Formula; Space group; Case; Theory; Remark; Result
tetragonal Pd4Mg3Al; #123; ordered P4/mmm structure with 33% unlike-atom pairs; HSE06; -; mean density of states in a window of roughly ±0.4 eV centred on E_F 0.290 states/eV per atom
monoclinic Y8Te3; #12; under biaxial strain of +2% in the (100) plane; BEEF-vdW; -; mean density of states in a window of roughly ±0.4 eV centred on E_F 1.132 states/eV per atom
HfCoSi; Pnma; +2% biaxial strain in the (010) plane; rMS-RPBEl; -; mean density of states in a window of roughly ±0.4 eV centred on E_F 0.660 states/eV per atom
tetragonal Sc3Co2Zn; #123; spin-paired calculation; PBEsol; -; "mean density of states in a window of roughly ±0.4 eV centred on E_F 0.638 states/eV per atom; E − E(FM start) 5.20 meV per Co atom"
güggenite (MgCu2O3); -; -1% uniaxial strain parallel to [100]; PBEsol; doubtful: the average over energy may be far from the value at the Fermi level itself, and can even change the other way; mean density of states in a window of roughly ±0.4 eV centred on E_F 0.356 states/eV per atom
trigonal Ba3Mn2FeO9; #156; -; r²SCAN; -; "mean density of states in a window of roughly ±0.4 eV centred on E_F 0.457 states/eV per atom; spin polarization near E_F 30.55 %; maximum spin magnetic moment on a single atom 3.565 Bohr magnetons"
As2Ge3S3Te3; R3m; -; r2SCAN+SOC; -; mean density of states in a window of roughly ±0.4 eV centred on E_F 0.201 states/eV per atom
orthorhombic CuNiO2; #47; -; HISS; -; mean density of states in a window of roughly ±0.4 eV centred on E_F 0.209 states/eV per atom
tetragonal Sr4Sc2C; #141; pressure: 4.5 GPa; PBEsol; -; mean density of states in a window of roughly ±0.4 eV centred on E_F 1.854 states/eV per atom
TaNbW2Co8; P3m1; -; WC; -; mean density of states in a window of roughly ±0.4 eV centred on E_F 1.489 states/eV per atom
Zr2MnIr2CuAl2; Fmm2; -; MS-PBEl; -; mean density of states in a window of roughly ±0.4 eV centred on E_F 0.389 states/eV per atom
tetragonal Pd10Au2SeS; #139; +1% uniaxial strain parallel to [001]; PBEsol; -; "mean density of states in a window of roughly ±0.4 eV centred on E_F 0.640 states/eV per atom; energy relative to the unstrained structure 0.547 meV per atom; uniaxial stress (tension positive) 1.235 GPa"
W4Pd5Pt3; C2; -; SOGGA; -; mean density of states in a window of roughly ±0.4 eV centred on E_F 0.523 states/eV per atom
monoclinic Fe2Co7Pt3; #8; under biaxial strain of -3% in the (001) plane; mBEEF; -; "mean density of states in a window of roughly ±0.4 eV centred on E_F 0.751 states/eV per atom; spin polarization near E_F -59.82 %; maximum spin magnetic moment on a single atom 2.962 Bohr magnetons"
hexagonal NbCo2; #194; under biaxial strain of +1.6% in the (0001) plane; PBEsol; -; "mean density of states in a window of roughly ±0.4 eV centred on E_F 1.454 states/eV per atom; spin polarization near E_F -8.17 %; maximum spin magnetic moment on a single atom 0.906 Bohr magnetons; energy relative to the unstrained structure 7.647 meV per atom; average in-plane stress (tensile positive) 6.424 GPa"
orthorhombic CaCu4SbAs; #65; pressure: 6 GPa; PBEsol; -; mean density of states in a window of roughly ±0.4 eV centred on E_F 0.236 states/eV per atom
tetragonal Ba4Rh2AgAuN2; #139; -; PBEsol; -; mean density of states in a window of roughly ±0.4 eV centred on E_F 0.407 states/eV per atom
monoclinic Ru4CoIr7; #5; -3.6% [010] uniaxial strain, lateral dimensions fixed; LDA; -; mean density of states in a window of roughly ±0.4 eV centred on E_F 0.952 states/eV per atom
V3Te; I-42m; -; r²SCAN; -; mean density of states in a window of roughly ±0.4 eV centred on E_F 0.928 states/eV per atom
trigonal Zr3TiSb4; #156; -; PBEsol; -; mean density of states in a window of roughly ±0.4 eV centred on E_F 0.536 states/eV per atom
monoclinic copper(I) gallium oxide (CuGaO2); #6; -; r²SCAN; doubtful: the average over energy may be far from the value at the Fermi level itself, and can even change the other way; mean density of states in a window of roughly ±0.4 eV centred on E_F 0.243 states/eV per atom
rhombohedral CuNiAl12; #148; -0.5% uniaxial strain parallel to [11-20]; BEEF-vdW; -; mean density of states in a window of roughly ±0.4 eV centred on E_F 0.393 states/eV per atom
trigonal Al3B3N4As2; #156; -; rev-vdW-DF2; doubtful: the average over energy may be far from the value at the Fermi level itself, and can even change the other way; mean density of states in a window of roughly ±0.4 eV centred on E_F 0.097 states/eV per atom
orthorhombic NiAg8In5; #38; pressure: 5 GPa; r²SCAN; -; mean density of states in a window of roughly ±0.4 eV centred on E_F 0.314 states/eV per atom